First-principles data

We ran r2SCAN meta-GGA on ScNi5H4 (space group C2/m) and found that its total magnetic moment per atom is 0.0 μB per atom.
When CuZnAs (space group F-43m) is calculated with r2SCAN+rVV10, the total magnetic moment per atom is 0.0 μB per atom.
When Al5Li (space group Cmmm, no. 65) is calculated with r2SCAN meta-GGA, the total magnetic moment per atom is 0.0 μB per atom.
When WHg2O4 (space group C2/c, no. 15) is calculated with r2SCAN+rVV10, the total magnetic moment per atom is 0.0 μB per atom.